Computed values

formula, symmetry, system, functional, nearest He–Al separation [angstrom], nearest He–Ni separation [angstrom], He offset from the closest perfect-lattice Al position (a vacancy) [angstrom], He jump distance [angstrom]
Ni2Al3, #164, "He_{i} diffusion, at the highest saddle for in-plane diffusion in (001), He coordinated by 2 Al and 2 Ni, host Al displaced off lattice sites", DFT (r2SCAN), 1.82, 2.08, 1.14, 4.00